DD-r2SCAN run on monoclinic hafnium dioxide (P21/c, #14), nearest-neighbor W_Hf–Ca_Hf pair, most favourable atomic arrangement for each defect charge (remark: the supercell may bias an open shell's anisotropy; not checked against measurements) finished: lowest principal value of the elastic dipole (positive if it expands the crystal) (charge -1, Fermi level at the valence band top) = 1.2 eV, middle principal value of the elastic dipole (positive if it expands the crystal) (charge -1, Fermi level at the valence band top) = 2.6 eV, highest principal value of the elastic dipole (positive if it expands the crystal) (charge -1, Fermi level at the valence band top) = 7.9 eV
r2SCAN run on HfZrO4 (Pc), Al on Hf's site next to Ta on Hf's site, an ordered alloy, in its lowest form at each charge (remark: the supercell may bias an open shell's anisotropy; not checked against measurements) finished: lowest principal value of the elastic dipole (positive if it expands the crystal) (charge -1, Fermi level at the valence band top) = -8.7 eV, middle principal value of the elastic dipole (positive if it expands the crystal) (charge -1, Fermi level at the valence band top) = -7.1 eV, highest principal value of the elastic dipole (positive if it expands the crystal) (charge -1, Fermi level at the valence band top) = 1.7 eV
r2SCAN run on cubic diamond (carbon), nearest-neighbor N_C–Ge_C pair, most favourable atomic arrangement for each defect charge finished: lowest principal value of the elastic dipole (positive if it expands the crystal) (charge -1, Fermi level at the valence band top) = 16.5 eV, middle principal value of the elastic dipole (positive if it expands the crystal) (charge -1, Fermi level at the valence band top) = 30.7 eV, highest principal value of the elastic dipole (positive if it expands the crystal) (charge -1, Fermi level at the valence band top) = 63.7 eV
r2SCAN run on alpha-Al2O3 (R-3c), La on Al's site next to interstitial Cu, in its lowest form at each charge (remark: not checked against measurements) finished: lowest principal value of the elastic dipole (positive if it expands the crystal) (charge +1, Fermi level at the valence band top) = 45.2 eV, middle principal value of the elastic dipole (positive if it expands the crystal) (charge +1, Fermi level at the valence band top) = 46.9 eV, highest principal value of the elastic dipole (positive if it expands the crystal) (charge +1, Fermi level at the valence band top) = 46.9 eV
HSE06 run on zinc-blende GaAs (F-43m), interstitial Pt, in its lowest form at each charge finished: lowest principal value of the elastic dipole (positive if it expands the crystal) (charge +1, Fermi level at the valence band top) = 7.2 eV, middle principal value of the elastic dipole (positive if it expands the crystal) (charge +1, Fermi level at the valence band top) = 8.9 eV, highest principal value of the elastic dipole (positive if it expands the crystal) (charge +1, Fermi level at the valence band top) = 11.7 eV
DD-r2SCAN run on w-aluminium nitride, nearest-neighbor Zn_Al–Ge_Al pair, most favourable atomic arrangement for each defect charge (remark: the pair may not be bound; not checked against measurements) finished: lowest principal value of the elastic dipole (positive if it expands the crystal) (charge -2, Fermi level at the valence band top) = 13.9 eV, middle principal value of the elastic dipole (positive if it expands the crystal) (charge -2, Fermi level at the valence band top) = 20.8 eV, highest principal value of the elastic dipole (positive if it expands the crystal) (charge -2, Fermi level at the valence band top) = 21.7 eV
DD-r2SCAN run on β-gallia, nearest-neighbor V_O–In_Ga pair, most favourable atomic arrangement for each defect charge (remark: not checked against measurements) finished: lowest principal value of the elastic dipole (positive if it expands the crystal) (charge 0) = -1.4 eV, middle principal value of the elastic dipole (positive if it expands the crystal) (charge 0) = 5.8 eV, highest principal value of the elastic dipole (positive if it expands the crystal) (charge 0) = 6.7 eV
HSEsol run on rutile stannic oxide, nearest-neighbor Ga_Sn–F_O pair, most favourable atomic arrangement for each defect charge (remark: the supercell may bias an open shell's anisotropy; not checked against measurements) finished: lowest principal value of the elastic dipole (positive if it expands the crystal) (charge +1, Fermi level at the valence band top) = -13.9 eV, middle principal value of the elastic dipole (positive if it expands the crystal) (charge +1, Fermi level at the valence band top) = -4.5 eV, highest principal value of the elastic dipole (positive if it expands the crystal) (charge +1, Fermi level at the valence band top) = 6.6 eV
r2SCAN run on 3C-SiC (F-43m), As on Si's site next to a vacancy of Si, in the lowest form on its migration path (remark: a rival form or path lies close; not checked against measurements) finished: lowest principal value of the elastic dipole (positive if it expands the crystal) (charge 0) = -27.5 eV, middle principal value of the elastic dipole (positive if it expands the crystal) (charge 0) = -2.4 eV, highest principal value of the elastic dipole (positive if it expands the crystal) (charge 0) = 6.2 eV
DD-r2SCAN run on wurtzite gallium(III) nitride (P63mc, #186), nearest-neighbor Zn_Ga–Mg_Ga pair, most favourable atomic arrangement for each defect charge (remark: not checked against measurements) finished: lowest principal value of the elastic dipole (positive if it expands the crystal) (charge 0) = 4.6 eV, middle principal value of the elastic dipole (positive if it expands the crystal) (charge 0) = 5.0 eV, highest principal value of the elastic dipole (positive if it expands the crystal) (charge 0) = 10.0 eV
HSE06 run on zinc-blende indium(III) phosphide, Mn_In defect, most favourable atomic arrangement for each defect charge finished: lowest principal value of the elastic dipole (positive if it expands the crystal) (charge 0) = -6.6 eV, middle principal value of the elastic dipole (positive if it expands the crystal) (charge 0) = -1.5 eV, highest principal value of the elastic dipole (positive if it expands the crystal) (charge 0) = -1.0 eV
r2SCAN run on θ-tantalum mononitride (P-6m2, #187), nearest-neighbor V_Ta–Ag_Ta pair, at the global minimum of its migration energy profile (remark: not checked against measurements) finished: lowest principal value of the elastic dipole (positive if it expands the crystal) = -21.5 eV, middle principal value of the elastic dipole (positive if it expands the crystal) = 4.7 eV, highest principal value of the elastic dipole (positive if it expands the crystal) = 5.5 eV
HSE06 run on CuAu-I ordered InGaAs2 (P-4m2, #115), nearest-neighbor V_Ga–Sn_In pair, alloy with ordered site occupancies, energetically preferred defect structure taken separately for each charge (remark: not checked against measurements) finished: lowest principal value of the elastic dipole (positive if it expands the crystal) (charge -2, Fermi level at the valence band top) = -7.0 eV, middle principal value of the elastic dipole (positive if it expands the crystal) (charge -2, Fermi level at the valence band top) = -6.5 eV, highest principal value of the elastic dipole (positive if it expands the crystal) (charge -2, Fermi level at the valence band top) = -4.1 eV